Simulation summary

When crystalline germanium (Fd-3m) doped to 1.4×10²¹ cm⁻³ with substitutional antimony (3.12 atomic percent) (periodic arrangement of neutral dopant atoms, undoped bulk r2SCAN cell dimensions, without spin-orbit coupling, E_CBM evaluated at L) is calculated with TASK on r2SCAN geometries (remark: not checked against measurements), the ΔE of the lowest split CBM level (doped minus undoped) is -0.169 eV, the spectral weight of the lowest sublevel of the split CBM is 25 %, the shift with doping of the next-to-lowest level of the split conduction band minimum (CBM) is -0.090 eV and the spectral weight of the second-lowest level of the split conduction band edge is 74 %.
When Al-doped 3C-SiC (F-43m) with 3.12% of the C sites substituted (1.5×10²¹ cm⁻³) (periodic charge-neutral doping, pristine r2SCAN lattice constants, SOC not included) is calculated with LAK on r2SCAN geometries (remark: not checked against measurements), the energy shift of the lowest minority-spin split CBM level relative to the undoped host is -0.164 eV, the weight of the conduction band minimum (CBM) state in its lowest split level, minority spin is 30 %, the energy of the second-lowest minority-spin CBM-derived level relative to the undoped CBM is 0.087 eV and the spectral weight of the 2nd-lowest sublevel of the split CB edge for minority spin is 66 %.
When the 2H polytype of WSe₂ (P63/mmc) with nitrogen replacing 6.25% of the selenium (2.0×10²¹ dopant atoms per cm³) (non-SOC calculation, bulk layered phase, ordered array of charge-neutral dopants, undoped lattice constants from r2SCAN+rVV10) is calculated with LAK on r2SCAN+rVV10 geometries (remark: not checked against measurements; its carriers are neither clearly free nor bound), the ΔE of the lowest split CBM level (doped minus undoped) is 0.098 eV, the spectral weight of the lowest sublevel of the split CBM is 44 %, the shift with doping of the next-to-lowest level of the split conduction band minimum (CBM) is 0.272 eV, the spectral weight of the second-lowest level of the split conduction band edge is 20 %, the 3rd-lowest CBM sublevel shift (doped minus undoped) is 0.353 eV and the spectral weight of the third-lowest level into which the conduction band edge splits is 14 %.
We ran TASK on r2SCAN geometries on crystalline germanium (Fd-3m) doped to 1.4×10²¹ cm⁻³ with substitutional aluminum (3.12 atomic percent) (periodic arrangement of neutral dopant atoms, undoped bulk r2SCAN cell dimensions, without spin-orbit coupling, E_CBM evaluated at L) (remark: not checked against measurements) and found that its ΔE of the lowest split CBM level (doped minus undoped) is 0.061 eV, its spectral weight of the lowest sublevel of the split CBM is 74 %, its shift with doping of the next-to-lowest level of the split conduction band minimum (CBM) is 0.463 eV and its spectral weight of the second-lowest level of the split conduction band edge is 19 %.
When the 2H polytype of MoS₂ (P63/mmc) with phosphorus replacing 6.25% of the sulfur (2.3×10²¹ dopant atoms per cm³) (non-SOC calculation, bulk layered phase, ordered array of charge-neutral dopants, undoped lattice constants from r2SCAN+rVV10) is calculated with HSE06 on r2SCAN+rVV10 geometries (remark: not checked against measurements), the ΔE of the lowest split CBM level (doped minus undoped) is 0.053 eV, the spectral weight of the lowest sublevel of the split CBM is 81 %, the shift with doping of the next-to-lowest level of the split conduction band minimum (CBM) is 0.096 eV and the spectral weight of the second-lowest level of the split conduction band edge is 13 %.
When 4H-SiC (P63mc) with B on 2.78% of the C sites (1.3×10²¹ cm⁻³) (periodic array of neutral dopants, site beside 4 Si (quasi-cubic), at the undoped r2SCAN lattice, site symmetry 3m, no spin-orbit coupling) is calculated with r2SCAN (remark: not checked against measurements; another form is close in energy, and other methods may prefer it; its carriers are neither clearly free nor bound), the energy shift of the lowest minority-spin split CBM level relative to the undoped host is 0.067 eV, the weight of the conduction band minimum (CBM) state in its lowest split level, minority spin is 85 %, the energy of the second-lowest minority-spin CBM-derived level relative to the undoped CBM is 0.225 eV and the spectral weight of the 2nd-lowest sublevel of the split CB edge for minority spin is 14 %.
When 2H-MoSe2 (P63/mmc) with N on 2.08% of the Se sites (6.7×10²⁰ cm⁻³) (bulk layered crystal, periodic array of neutral dopants, at the undoped r2SCAN+rVV10 lattice, no spin-orbit coupling) is calculated with r2SCAN on r2SCAN+rVV10 geometries (remark: not checked against measurements; its carriers are neither clearly free nor bound), the energy shift of the lowest minority-spin split CBM level relative to the undoped host is 0.023 eV, the weight of the conduction band minimum (CBM) state in its lowest split level, minority spin is 59 %, the energy of the second-lowest minority-spin CBM-derived level relative to the undoped CBM is 0.100 eV, the spectral weight of the 2nd-lowest sublevel of the split CB edge for minority spin is 19 %, the shift on doping of the third-lowest level into which the conduction band edge splits (minority spin) is 0.182 eV and the spectral weight of the third-lowest level into which the conduction band edge splits (minority spin) is 7 %.
We ran LAK on r2SCAN geometries on rhombohedral (R3m) InGaZnO₄ in which 6.25% of the Zn is replaced by Sb ([Sb] = 7.7×10²⁰ cm⁻³) (crystal with separate Ga and Zn layers, neutral dopants in a periodic supercell, undoped r2SCAN lattice parameters, Cs site symmetry, without SOC) (remark: not checked against measurements) and found that its ΔE of the lowest split CBM level (doped minus undoped) is -0.882 eV, its spectral weight of the lowest sublevel of the split CBM is 35 %, its shift with doping of the next-to-lowest level of the split conduction band minimum (CBM) is 0.361 eV and its spectral weight of the second-lowest level of the split conduction band edge is 64 %.
We ran TASK on r2SCAN geometries on c-Ge (Fd-3m) at a substitutional Ga doping level of 3.4×10²⁰ cm⁻³ (atomic fraction 0.781%) (periodic arrangement of neutral dopant atoms, undoped bulk r2SCAN cell dimensions, without spin-orbit coupling, E_CBM evaluated at L) (remark: not checked against measurements) and found that its ΔE of the lowest split CBM level (doped minus undoped) is 0.021 eV, its spectral weight of the lowest sublevel of the split CBM is 74 %, its shift with doping of the next-to-lowest level of the split conduction band minimum (CBM) is 0.068 eV and its spectral weight of the second-lowest level of the split conduction band edge is 22 %.
We ran HSE06 on r2SCAN geometries on bismuth-doped SnO₂ (space group P42/mnm) with 4.17% of the tin substituted (1.1×10²¹ dopant atoms/cm³) (periodic charge-neutral doping, pristine r2SCAN lattice constants, SOC not included) (remark: not checked against measurements; the conduction band edge is ill-defined) and found that its lowest majority-spin CBM sublevel shift (doped minus undoped) is -1.325 eV, its spectral weight carried by the lowest component of the split majority-spin conduction band edge is 44 %, its shift ΔE of the second-lowest CBM-derived majority-spin level upon doping is 0.673 eV and its spectral weight of the second-lowest level into which the conduction band edge splits (majority spin) is 55 %.
We ran HSE06 on r2SCAN geometries on c-Si (Fd-3m) at a substitutional Te doping level of 3.9×10²⁰ cm⁻³ (atomic fraction 0.781%) (periodic charge-neutral doping, pristine r2SCAN lattice constants, SOC not included) (remark: not checked against measurements) and found that its ΔE of the lowest split CBM level (doped minus undoped) is -0.141 eV, its spectral weight of the lowest sublevel of the split CBM is 80 %, its shift with doping of the next-to-lowest level of the split conduction band minimum (CBM) is 0.300 eV and its spectral weight of the second-lowest level of the split conduction band edge is 11 %.
When N-doped SiGe (F-43m, 6.25% of Ge sites substituted, 1.5×10²¹ cm⁻³) (ordered alloy, periodic neutral dopants on 3m-symmetry sites, pristine r2SCAN cell, no SOC) is calculated with r2SCAN (remark: not checked against measurements; another form is close in energy, and other methods may prefer it), the energy shift of the lowest minority-spin split CBM level relative to the undoped host is -0.197 eV, the weight of the conduction band minimum (CBM) state in its lowest split level, minority spin is 51 %, the energy of the second-lowest minority-spin CBM-derived level relative to the undoped CBM is 0.206 eV and the spectral weight of the 2nd-lowest sublevel of the split CB edge for minority spin is 31 %.
We ran TASK on r2SCAN geometries on hexagonal SiC (4H, P6₃mc) with 1.0×10²¹ In atoms/cm³ occupying 2.08% of the C positions (charge-neutral periodic doping, hexagonal site bonded to 4 silicon atoms, cell fixed to the undoped r2SCAN lattice, dopant site symmetry 3m, no spin-orbit interaction) (remark: not checked against measurements; another form is close in energy, and other methods may prefer it) and found that its energy shift of the lowest minority-spin split CBM level relative to the undoped host is -0.198 eV, its weight of the conduction band minimum (CBM) state in its lowest split level, minority spin is 23 %, its energy of the second-lowest minority-spin CBM-derived level relative to the undoped CBM is 0.093 eV and its spectral weight of the 2nd-lowest sublevel of the split CB edge for minority spin is 68 %.
We ran r2SCAN on 4H-SiC (P63mc) with As on 0.781% of the C sites (3.8×10²⁰ cm⁻³) (periodic array of neutral dopants, site beside 4 Si (hexagonal), at the undoped r2SCAN lattice, site symmetry 3m, no spin-orbit coupling) (remark: not checked against measurements; another form is close in energy, and other methods may prefer it) and found that its ΔE of the lowest split CBM level (doped minus undoped) is -0.166 eV, its spectral weight of the lowest sublevel of the split CBM is 26 %, its shift with doping of the next-to-lowest level of the split conduction band minimum (CBM) is -0.006 eV and its spectral weight of the second-lowest level of the split conduction band edge is 71 %.
We ran LAK on r2SCAN geometries on Sb-substituted InGaZnO₄ (R3m, 25% of the Ga sublattice, 3.1×10²¹ cm⁻³) (host crystal with unmixed Ga and Zn layers at its undoped r2SCAN lattice constants, regularly spaced neutral dopants, without spin-orbit effects) (remark: not checked against measurements; the conduction band edge is ill-defined) and found that its ΔE of the lowest split CBM level (doped minus undoped) is -1.281 eV, its spectral weight of the lowest sublevel of the split CBM is 63 %, its shift with doping of the next-to-lowest level of the split conduction band minimum (CBM) is 1.240 eV and its spectral weight of the second-lowest level of the split conduction band edge is 34 %.
We ran HSE06 on r2SCAN geometries on c-Ge (Fd-3m) at a substitutional Te doping level of 3.4×10²⁰ cm⁻³ (atomic fraction 0.781%) (periodic arrangement of neutral dopant atoms, undoped bulk r2SCAN cell dimensions, without spin-orbit coupling, E_CBM evaluated at L) (remark: not checked against measurements; dopant states pin the Fermi level, so the carrier count is an estimate) and found that its ΔE of the lowest split CBM level (doped minus undoped) is -0.364 eV, its spectral weight of the lowest sublevel of the split CBM is 15 %, its shift with doping of the next-to-lowest level of the split conduction band minimum (CBM) is -0.058 eV, its spectral weight of the second-lowest level of the split conduction band edge is 74 %, its 3rd-lowest CBM sublevel shift (doped minus undoped) is 0.229 eV and its spectral weight of the third-lowest level into which the conduction band edge splits is 7 %.
We ran LAK on r2SCAN geometries on β-Ga₂O₃ (C2/m) with 8.33% W occupancy of the Ga sublattice (N_W = 3.2×10²¹ cm⁻³) (dopants: neutral and periodic, site neighbors: 6 O, lattice: undoped r2SCAN, site symmetry: m, SOC: off) (remark: not checked against measurements; the conduction band edge is ill-defined) and found that its lowest majority-spin CBM sublevel shift (doped minus undoped) is -0.431 eV, its spectral weight carried by the lowest component of the split majority-spin conduction band edge is 11 %, its shift ΔE of the second-lowest CBM-derived majority-spin level upon doping is 0.148 eV, its spectral weight of the second-lowest level into which the conduction band edge splits (majority spin) is 57 %, its shift on doping of the third-lowest level into which the conduction band edge splits (majority spin) is 0.324 eV and its spectral weight of the third-lowest level into which the conduction band edge splits (majority spin) is 28 %.
When c-Ge (Fd-3m) at a substitutional Sn doping level of 6.8×10²⁰ cm⁻³ (atomic fraction 1.56%) (periodic arrangement of neutral dopant atoms, undoped bulk r2SCAN cell dimensions, without spin-orbit coupling, E_CBM evaluated at L) is calculated with TASK on r2SCAN geometries (remark: not checked against measurements), the ΔE of the lowest split CBM level (doped minus undoped) is -0.004 eV, the spectral weight of the lowest sublevel of the split CBM is 74 %, the shift with doping of the next-to-lowest level of the split conduction band minimum (CBM) is 0.135 eV and the spectral weight of the second-lowest level of the split conduction band edge is 19 %.
We ran HSE06 on r2SCAN geometries on P-substituted 4H-SiC (P63mc, dopant concentration 7.6×10²⁰ cm⁻³, 1.56% of Si positions) (dopants: neutral and periodic, site: quasi-cubic, neighbors: 4 C, lattice: undoped r2SCAN, site symmetry: 3m, SOC: off) (remark: not checked against measurements; another form is close in energy, and other methods may prefer it) and found that its ΔE of the lowest split CBM level (doped minus undoped) is -0.088 eV, its spectral weight of the lowest sublevel of the split CBM is 33 %, its shift with doping of the next-to-lowest level of the split conduction band minimum (CBM) is -0.039 eV and its spectral weight of the second-lowest level of the split conduction band edge is 64 %.
We ran r2SCAN on r2SCAN+rVV10 geometries on 2H-WS2 (P63/mmc) with Br on 2.08% of the S sites (7.7×10²⁰ cm⁻³) (bulk layered crystal, periodic array of neutral dopants, at the undoped r2SCAN+rVV10 lattice, no spin-orbit coupling) (remark: not checked against measurements; its carriers are neither clearly free nor bound) and found that its ΔE of the lowest split CBM level (doped minus undoped) is -0.215 eV, its spectral weight of the lowest sublevel of the split CBM is 30 %, its shift with doping of the next-to-lowest level of the split conduction band minimum (CBM) is -0.095 eV, its spectral weight of the second-lowest level of the split conduction band edge is 13 %, its 3rd-lowest CBM sublevel shift (doped minus undoped) is -0.050 eV and its spectral weight of the third-lowest level into which the conduction band edge splits is 24 %.
We ran r2SCAN on c-Ge (Fd-3m) at a substitutional C doping level of 6.8×10²⁰ cm⁻³ (atomic fraction 1.56%) (periodic arrangement of neutral dopant atoms, undoped bulk r2SCAN cell dimensions, without spin-orbit coupling, E_CBM evaluated at L) (remark: not checked against measurements; the doped cell is a semimetal) and found that its ΔE of the lowest split CBM level (doped minus undoped) is -0.575 eV, its spectral weight of the lowest sublevel of the split CBM is 10 %, its shift with doping of the next-to-lowest level of the split conduction band minimum (CBM) is -0.038 eV, its spectral weight of the second-lowest level of the split conduction band edge is 71 %, its 3rd-lowest CBM sublevel shift (doped minus undoped) is 0.013 eV and its spectral weight of the third-lowest level into which the conduction band edge splits is 13 %.
We ran r2SCAN on r2SCAN+rVV10 geometries on the 2H polytype of WSe₂ (P63/mmc) with niobium replacing 12.5% of the tungsten (2.0×10²¹ dopant atoms per cm³) (non-SOC calculation, bulk layered phase, ordered array of charge-neutral dopants, undoped lattice constants from r2SCAN+rVV10) (remark: not checked against measurements) and found that its ΔE of the lowest split CBM level (doped minus undoped) is 0.076 eV, its spectral weight of the lowest sublevel of the split CBM is 85 %, its shift with doping of the next-to-lowest level of the split conduction band minimum (CBM) is 0.165 eV and its spectral weight of the second-lowest level of the split conduction band edge is 10 %.
We ran LAK on r2SCAN geometries on 4H-SiC (P63mc) with In on 2.78% of the C sites (1.3×10²¹ cm⁻³) (periodic array of neutral dopants, site beside 4 Si (hexagonal), at the undoped r2SCAN lattice, site symmetry 3m, no spin-orbit coupling) (remark: not checked against measurements; another form is close in energy, and other methods may prefer it) and found that its lowest majority-spin CBM sublevel shift (doped minus undoped) is -0.110 eV, its spectral weight carried by the lowest component of the split majority-spin conduction band edge is 68 %, its shift ΔE of the second-lowest CBM-derived majority-spin level upon doping is 0.124 eV and its spectral weight of the second-lowest level into which the conduction band edge splits (majority spin) is 18 %.
We ran r2SCAN on 4H-SiC (P63mc) with Ga on 6.25% of the Si sites (3.0×10²¹ cm⁻³) (periodic array of neutral dopants, site beside 4 C (hexagonal), at the undoped r2SCAN lattice, site symmetry 3m, no spin-orbit coupling) (remark: not checked against measurements; another form is close in energy, and other methods may prefer it; its carriers are neither clearly free nor bound) and found that its ΔE of the lowest split CBM level (doped minus undoped) is 0.042 eV, its spectral weight of the lowest sublevel of the split CBM is 24 %, its shift with doping of the next-to-lowest level of the split conduction band minimum (CBM) is 0.127 eV, its spectral weight of the second-lowest level of the split conduction band edge is 40 %, its 3rd-lowest CBM sublevel shift (doped minus undoped) is 0.408 eV and its spectral weight of the third-lowest level into which the conduction band edge splits is 24 %.
We ran LAK on r2SCAN geometries on ZnO:Ta (P6_3mc, N_Ta = 8.8×10²⁰ cm⁻³, substitutional on 2.08% of the Zn sublattice) (ordered doping, neutral 3m-symmetry centers, lattice parameters constrained to undoped r2SCAN values, excluding spin-orbit coupling) (remark: not checked against measurements; the conduction band edge is ill-defined) and found that its ΔE of the lowest split CBM level (doped minus undoped) is -0.554 eV, its spectral weight of the lowest sublevel of the split CBM is 49 %, its shift with doping of the next-to-lowest level of the split conduction band minimum (CBM) is 0.678 eV and its spectral weight of the second-lowest level of the split conduction band edge is 46 %.
When carbon-doped SiGe (F-43m) with a dopant concentration of 7.3×10²⁰ atoms/cm³ (3.12% of the silicon replaced) (neutral dopants arranged periodically in an ordered alloy, fixed undoped r2SCAN cell, without spin-orbit interaction) is calculated with TASK on r2SCAN geometries (remark: not checked against measurements), the ΔE of the lowest split CBM level (doped minus undoped) is -0.016 eV, the spectral weight of the lowest sublevel of the split CBM is 90 %, the shift with doping of the next-to-lowest level of the split conduction band minimum (CBM) is 0.421 eV and the spectral weight of the second-lowest level of the split conduction band edge is 7 %.
When hexagonal SiC (4H, P6₃mc) with 1.0×10²¹ Al atoms/cm³ occupying 2.08% of the C positions (charge-neutral periodic doping, hexagonal site bonded to 4 silicon atoms, cell fixed to the undoped r2SCAN lattice, dopant site symmetry 3m, no spin-orbit interaction) is calculated with TASK on r2SCAN geometries (remark: not checked against measurements; another form is close in energy, and other methods may prefer it), the energy shift of the lowest minority-spin split CBM level relative to the undoped host is -0.134 eV, the weight of the conduction band minimum (CBM) state in its lowest split level, minority spin is 29 %, the energy of the second-lowest minority-spin CBM-derived level relative to the undoped CBM is 0.045 eV and the spectral weight of the 2nd-lowest sublevel of the split CB edge for minority spin is 65 %.
We ran r2SCAN on As-doped 3C-SiC (F-43m) with 3.12% of the C sites substituted (1.5×10²¹ cm⁻³) (periodic charge-neutral doping, pristine r2SCAN lattice constants, SOC not included) (remark: not checked against measurements) and found that its ΔE of the lowest split CBM level (doped minus undoped) is -0.384 eV, its spectral weight of the lowest sublevel of the split CBM is 33 %, its shift with doping of the next-to-lowest level of the split conduction band minimum (CBM) is 0.031 eV and its spectral weight of the second-lowest level of the split conduction band edge is 66 %.
When hexagonal SiC (4H, P6₃mc) with 1.0×10²¹ Sn atoms/cm³ occupying 2.08% of the C positions (charge-neutral periodic doping, hexagonal site bonded to 4 silicon atoms, cell fixed to the undoped r2SCAN lattice, dopant site symmetry 3m, no spin-orbit interaction) is calculated with r2SCAN (remark: not checked against measurements; another form is close in energy, and other methods may prefer it), the ΔE of the lowest split CBM level (doped minus undoped) is -0.239 eV, the spectral weight of the lowest sublevel of the split CBM is 27 %, the shift with doping of the next-to-lowest level of the split conduction band minimum (CBM) is 0.041 eV and the spectral weight of the second-lowest level of the split conduction band edge is 68 %.
We ran r2SCAN on crystalline silicon (Fd-3m) doped to 1.5×10²¹ cm⁻³ with substitutional bismuth (3.12 atomic percent) (periodic charge-neutral doping, pristine r2SCAN lattice constants, SOC not included) (remark: not checked against measurements) and found that its ΔE of the lowest split CBM level (doped minus undoped) is -0.160 eV, its spectral weight of the lowest sublevel of the split CBM is 85 %, its shift with doping of the next-to-lowest level of the split conduction band minimum (CBM) is 0.323 eV and its spectral weight of the second-lowest level of the split conduction band edge is 11 %.
When 4H-SiC (P63mc) with N on 1.56% of the C sites (7.6×10²⁰ cm⁻³) (periodic array of neutral dopants, site beside 4 Si (quasi-cubic), at the undoped r2SCAN lattice, site symmetry 3m, no spin-orbit coupling) is calculated with LAK on r2SCAN geometries (remark: not checked against measurements; another form is close in energy, and other methods may prefer it), the ΔE of the lowest split CBM level (doped minus undoped) is -0.276 eV, the spectral weight of the lowest sublevel of the split CBM is 28 %, the shift with doping of the next-to-lowest level of the split conduction band minimum (CBM) is -0.015 eV and the spectral weight of the second-lowest level of the split conduction band edge is 66 %.
We ran LAK on r2SCAN geometries on Ge-doped 3C-SiC (F-43m) with 6.25% of the C sites substituted (3.0×10²¹ cm⁻³) (periodic charge-neutral doping, pristine r2SCAN lattice constants, SOC not included) (remark: not checked against measurements; the conduction band edge is ill-defined) and found that its ΔE of the lowest split CBM level (doped minus undoped) is -0.529 eV, its spectral weight of the lowest sublevel of the split CBM is 31 %, its shift with doping of the next-to-lowest level of the split conduction band minimum (CBM) is 0.112 eV and its spectral weight of the second-lowest level of the split conduction band edge is 65 %.